Computed values

formula  case  method  remark  ¹⁷O QCC (C_Q) [MHz]
InGaZnO4 in a low-density amorphous state at 4.75 g/cm³  O atom (bonded to 2 Ga and 1 Zn at 1.89 to 1.98 Å), quenched, defect-free, sample ID 2  LAK on r²SCAN geometries  such values missed their lab check; a learned potential made the glass  -4.29